We ran HSE on eta-Ti<sub>3</sub>N<sub>2</sub> (at 10 GPa) and found that its density of states within about 0.2 eV of the Fermi level is 0.244 states/eV per atom.

When chalcopyrite CuAlSe2 (space group I-42d) (+1.5% uniaxial strain along [110]) is calculated with DFT-LDA, the lowest optical phonon at the zone centre (negative if imaginary) is 63.91 cm⁻¹.

When rhombohedral titanium nitride Ti<sub>3</sub>N (space group R-3c) is calculated with SevenNet-0 (machine-learned potential), the bulk modulus is 137 GPa.

We ran r2SCAN+rVV10 on Sn4S2Se5Te (space group P3m1) and found that its volume is 26.2 Å³/atom.

When cubic cesium potassium cobalt hydride Cs<sub>2</sub>KCoH<sub>6</sub> (space group Fm-3m) is calculated with GGA-PBEsol, the lowest optical phonon at the zone centre (negative if imaginary) is 71.43 cm⁻¹.

When rhombohedral lithium yttrium sulfide LiYS<sub>2</sub> (space group R3m) is calculated with r²SCAN, the calculated band gap is 2.46 eV.

We ran MACE-MPA-0 (machine-learned potential) on orthorhombic LaSc<sub>3</sub> intermetallic (space group Cmmm) and found that its shear modulus (Hill average) is 29.81 GPa, its Young's modulus (Hill average) is 73.83 GPa, its Poisson's ratio (Hill average) is 0.238, its longitudinal speed of sound in a polycrystal is 4.583 km/s, its transverse speed of sound in a polycrystal is 2.687 km/s and its elastic Debye temperature is 293.7 K.

We ran GGA-PBEsol on tetragonal Rb<sub>2</sub>Ca<sub>2</sub>AsSb (space group P4mm) and found that its calculated smallest direct gap is 1.477 eV.

We ran r²SCAN on monoclinic rubidium cesium potassium fluoride RbCs<sub>3</sub>KF<sub>5</sub> (space group Cm) and found that its density is 4.199 g/cm³, its mean distance to the nearest neighbour is 2.819 Å, its lattice constant a is 13.67 Å, its lattice constant b is 4.083 Å, its lattice constant c is 10.07 Å and its β of the conventional cell is 119.6 °.

When monoclinic rubidium lanthanum bismuth telluride Rb<sub>2</sub>LaBiTe<sub>4</sub> (space group P2/m) is calculated with r2SCAN+D4, the lowest optical phonon at the zone centre (negative if imaginary) is 32.97 cm⁻¹, the mean electronic relative permittivity is 7.207 and the long-wavelength refractive index (mean over directions) is 2.684.

We ran optPBE-vdW on monoclinic chromium silver telluride CrAgTe<sub>4</sub> (space group P2/m) (remark: not the ground state) and found that its density of states within about 0.2 eV of the Fermi level is 0.417 states/eV per atom, its spin polarisation near the Fermi level is -18.11 % and its largest spin moment on one atom is 2.844 μB.

When orthorhombic ZrRhPdAu intermetallic (space group Pmmm) is calculated with GGA-PBEsol, the density of states within about 0.2 eV of the Fermi level is 0.178 states/eV per atom, the mean Fermi velocity is 3.825 10⁵ m/s, the shear modulus (Hill average) is 96.07 GPa, the Young's modulus (Hill average) is 249.5 GPa, the Poisson's ratio (Hill average) is 0.299 and the longitudinal speed of sound in a polycrystal is 5.080 km/s.

We ran PET-MAD-S 1.6 (machine-learned potential) on monoclinic MgZn<sub>3</sub>Se<sub>2</sub>STe (space group Pm) and found that its bulk modulus is 56 GPa.

When tetragonal lanthanum yttrium tin nitride La<sub>2</sub>YSnN (space group P4/mmm) is calculated with HSE, the calculated band gap is 0.00 eV.

We ran r²SCAN on rhombohedral Lu<sub>2</sub>RhNi<sub>3</sub> intermetallic (space group R-3m) (remark: without LO-TO splitting) and found that its highest zone-center phonon frequency is 286 cm-1.

We ran HSE on Co4Si (space group I4/m) (-0.5% uniaxial strain along [001]) and found that its calculated band gap is 0.00 eV.